{"compound": "In6Zr", "space_group": "Fm-3m", "system": "neutral vacancy on the indium sublattice (VIn), 28-atom supercell, In-rich conditions", "method": "PET-OMAD-S (machine-learned potential)", "formation energy [eV]": 0.59}
{"compound": "InCo2U2", "space_group": "P4/mbm", "system": "zinc substitutional on indium (ZnIn), doped with 25% zinc", "method": "DFT (r2SCAN)", "lattice constant a [Å]": 7.329, "lattice constant c [Å]": 3.244, "mean distance from the doped site to its 14 nearest neighbours [Å]": 3.054, "change in volume per atom [%]": -1.747}
{"compound": "VMo3S4Se4", "space_group": "Imm2", "system": "tungsten substitutional on molybdenum (W_Mo) (next to 4 S and 2 Se), on 1 of 6 sublattice sites", "method": "SG4", "density of states within about 0.4 eV of the Fermi level [states/eV per atom]": 0.309}
{"compound": "Ga8Cu4Y", "space_group": "C2/m", "system": "neutral vacancy on the gallium sublattice (VGa) (site 3 of 4), calculated in a cell of 26 atoms", "method": "DFT-LDA", "density of states within about 0.4 eV of the Fermi level [states/eV per atom]": 0.301}
{"compound": "Ag2Se (010)", "space_group": "Pnma", "system": "4.8 Å thick", "lab value": "bulk Ag2Se (P212121): band gap 0.07 eV (approximate)", "method": "hybrid DFT (HSE06)", "computed smallest direct gap [eV]": 2.944}
{"compound": "Ru6Hf2C", "space_group": "Fm-3m", "system": "boron substitutional on carbon (BC), on 1 of 4 sublattice sites", "method": "TASK", "density of states within about 0.4 eV of the Fermi level [states/eV per atom]": 0.899}
{"compound": "YSrSe2F (100)", "space_group": "P4/nmm", "system": "8.1 Å thick", "method": "HISS", "ionization energy [eV]": 5.38}
{"compound": "SbSe", "space_group": "C2/m", "system": "neutral vacancy on the antimony sublattice (VSb), 36-atom supercell, Sb-rich conditions", "method": "rev-vdW-DF2", "formation energy [eV]": 0.76}
{"compound": "Cr5V3 (110)", "space_group": "P4/mmm", "system": "10.1 Å thick", "method": "DFT-LDA", "work function [eV]": 4.97}
{"compound": "Cu2HgO4", "space_group": "I41/a", "system": "Ag substituting for Hg, 1 in 4", "method": "DFT (r2SCAN)", "net spin moment of the cell [μB]": 1, "largest spin moment on one atom [μB]": 0.346}
{"compound": "Bi3SbSe8", "space_group": "P1", "method": "r2SCAN+D3(BJ)", "density [g/cm³]": 6.563, "mean distance to the nearest neighbour [Å]": 2.568, "lattice constant a [Å]": 5.979, "lattice constant b [Å]": 8.178, "lattice constant c [Å]": 8.492, "mean distance from Sb to its 5 nearest neighbours [Å]": 2.832}
{"compound": "SnPd2BaSb (100)", "space_group": "P4/nmm", "system": "4.7 Å thick", "method": "DFT (r2SCAN)", "density of states within about 0.2 eV of the Fermi level [states/eV per atom]": 0.708}
{"compound": "Ti4TaRu3Cu2", "space_group": "Cm", "system": "neutral Ta-on-Ti antisite (site 4 of 4), 30-atom cell", "method": "DFT (r2SCAN)", "density of states within about 0.4 eV of the Fermi level [states/eV per atom]": 0.596}
{"compound": "SnMgSr (010)", "space_group": "Pnma", "system": "4.9 Å thick", "method": "r2SCAN+rVV10", "computed band gap [eV]": 0.00}
{"compound": "ordered Ge0.125Si0.875", "space_group": "R3m", "system": "neutral silicon-on-germanium antisite (SiGe) (site 1 of 2), 48-atom supercell, Ge-rich conditions", "method": "MS-PBEl", "remark": "doubtful: it includes the strain energy of another functional's geometry", "formation energy [eV]": -0.10}
{"compound": "La2RuAlO6", "space_group": "R-3", "system": "(11-20) surface, 11.1 Å film", "method": "r2SCAN+D3(BJ)-ATM", "remark": "doubtful: it includes the strain energy of another functional's geometry", "surface energy [J/m2]": 1.50}
{"compound": "NiCoSi (110)", "space_group": "Pnma", "system": "4.4 Å thick", "method": "vdW-DF-cx", "net magnetic moment [μB/atom]": 0.28}
{"compound": "SnAu2Cu3", "space_group": "C2", "method": "DFT (r2SCAN)", "remark": "doubtful: two programs disagree under PBEsol", "energy of mixing from Au5Sn and Cu5Sn in the R32 structure [meV/atom]": -12.75}
{"compound": "YbRh6P4", "space_group": "P3", "system": "S substituting for P (9-fold site), 1 in 12", "method": "r2SCAN+SOC", "density of states within about 0.4 eV of the Fermi level [states/eV per atom]": 1.317}
{"compound": "AlRh6V", "space_group": "P4/mmm", "system": "neutral aluminum-on-vanadium antisite (Al_V), calculated in a cell of 32 atoms", "method": "r2SCAN+SOC", "density of states within about 0.4 eV of the Fermi level [states/eV per atom]": 0.804}
{"compound": "NiZn2Li3Na3O6", "space_group": "P31m", "method": "DFT-LDA", "remark": "doubtful: it includes the strain energy of another functional's geometry", "formation energy [eV/atom]": -1.76}
{"compound": "Ge5S2Se2Te", "space_group": "Cm", "method": "rev-vdW-DF2", "formation energy [eV/atom]": -0.31}
{"compound": "Hg3Cd3SeTe5", "space_group": "Pmm2", "system": "neutral vacancy on the mercury sublattice (VHg) (site 3 of 3), calculated in a cell of 24 atoms", "method": "DFT (PBEsol)", "mean outward shift of the defect site's first shell of neighbours [Å]": -0.270, "largest shift of a host atom [Å]": 0.297}
{"compound": "stannite HgCu2GeS4", "space_group": "I-42m", "system": "selenium substitutional on germanium (SeGe), on 1 of 5 sublattice sites", "method": "PET-OMat-S+D3(BJ) (machine-learned potential)", "substitution energy [eV]": 2.48}